[DFT-HSE06] Ti5VN3 (Cmmm), Ta substituting for V, 1 in 4 (remark: doubtful: a missing or small moment may come from starting with too little spin, or none): near-Fermi-level density of states (DOS, window half-width ≈ 0.4 eV) = 0.383 states/eV per atom
[DFT-HSE06] NaHSe (sodium hydroselenide) (Ama2), neutral Se vacancy defect, 24-atom host supercell: calculated max. energy gap near EF = 3.888 eV, calculated highest occupied to lowest unoccupied eigenvalue gap = 3.888 eV